Within r2SCAN with HSE06 band edges, Gd_Bi in BiScO₄ in No. 65 (remark: 4f levels left out) is found to have a transition level ε(-/2-) measured from the VBM of 0.78 eV and a transition level ε(-/2-) measured down from the CBM of 0.97 eV. O_P in BeSnP₂ in No. 122 was studied in HSE06 (remark: further charges may be stable), where its transition level ε(+/-) measured from the VBM equals 0.69 eV and its transition level ε(+/-) measured down from the CBM equals 0.95 eV.